Computed values

RPBE run on MgCdPCl (Pmm2) finished: energy of formation = -0.76 eV/atom
PET-OMat-S (machine-learned potential) run on PbNa2GeS4 (C2/m) finished: energy of formation = -0.59 eV/atom